* rossite CaV2O6·4H2O: DFT (r2SCAN) stiffness matrix element C11 73.6 GPa, stiffness matrix element C12 24.1 GPa, stiffness matrix element C13 53.9 GPa, stiffness matrix element C22 57.1 GPa, stiffness matrix element C23 30.9 GPa, stiffness matrix element C33 87.5 GPa